Calculated properties

Q: What does r²SCAN+rVV10 with HSE06 band edges give for a film of Ru(0001) on scheelite-type CaWO₄(112)?
A: The E_c − E_F at the interface is 1.35 eV.

Q: What does DFT-r2SCAN give for the amorphous Al₂O₃/crystalline MoYC₂ interface, interfacial oxygen 4.5 nm⁻² (remark: a learned potential made the glass)?
A: The Φ_m,vac (separated metal slab) is 3.642 eV.

Task: estimate the r²SCAN+rVV10 result for the Zr₅Al₃C(101̄1)/SiC(110) [F4̄3m] interface (remark: this method failed a lab check: work of separation).
Answer: work of separation W_sep 3.42 J m-2

Task: estimate the r²SCAN+rVV10 result for Zn(0001) on CeO2(111) (fluorite structure).
Answer: equilibrium interfacial distance d_0 2.29 angstrom

Q: What does r²SCAN+rVV10 give for the Hg₃S₂Cl₂(100)/TbNiSb(100) interface?
A: The work of separation W_sep is 1.74 J m-2, the shortest interatomic distance across the interface is 2.21 angstrom and the interface dipole Δ is 0.74 eV.

Task: estimate the r²SCAN+rVV10 result for a film of Pt(111) on rutile-type SnO₂(110) (remark: this method failed a lab check: a work of adhesion's change between two substrates).
Answer: work of separation W_sep 1.66 J m-2, W_adh (upper limit 2 × metal surface energy) 1.66 J m-2 and wetting angle θ 102 °

Task: estimate the DFT-r2SCAN result for a film of amorphous Ta₀.₉Zr₀.₁O₂.₄₅ on GaN (remark: a learned potential made the glass).
Answer: gate dielectric density 6.536 g cm⁻³ and relative permittivity of the insulating film at optical frequencies 3.876

Q: What does r²SCAN+rVV10 give for the TiSb₂(110)/InSbS₃(001) interface (remark: this method failed a lab check: work of separation)?
A: The work of separation W_sep is 0.88 J m-2.